DFT results

At the r2SCAN on HSE06 geometries level, an Y atom occupying a Hf lattice site next to interstitial Cu in monoclinic hafnium(IV) oxide (charge +1, spin 1/2, about C1 symmetry, nucleus: Cu with 4 O at 1.90 to 1.92 Å and 2 Hf at 2.55 Å, part of the defect and with the most spin) (remark: transition-metal guests' couplings missed their lab check; the orbital term is left out, and may be large) shows an axial ⁶³Cu hyperfine coupling b (A∥ = a + 2b) of -224 MHz.

At the r2SCAN+rVV10 level, the band of the C-O stretch of O bonded to C and Hf (mixed with the rock of CH3 bonded to C; the lower in wavenumber of 2 such; 2 modes per cell) at the reacting site after the step O-H* + Hf(OiPr)4 → O-Hf(OiPr)3* + iPrOH on hydroxylated α-cristobalite SiO$_2$(101) (single silanols, 4.9 OH/nm²) (computational cell 1.6 nm² in area) (remark: the product may have lower forms) shows a mean length of the stretching bonds of 1.425 Å, a Cartesian force constant between the bond's two atoms (along the bond) of 16.6 eV/Å² and a share of the named motion in the band of 40 %.